DFT (PBEsol) gives tetragonal CrCuBaAs2 (No. 119) (parallel spin configuration) an average volume per atom of 20.8 Å3/atom.
PET-OMat-S (machine-learned potential) gives cubic MoTa (No. 221) an average volume per atom of 16.8 Å3/atom.
hybrid DFT (HSE06) gives rhombohedral ZnLuPO (No. 166) (uniaxial [0001] strain of +2.4%) an average volume per atom of 16.2 Å3/atom.
hybrid DFT (HSE06) gives Mg2Hg3ZnS6 (P3m1) (at 2 GPa) an average volume per atom of 23.2 Å3/atom.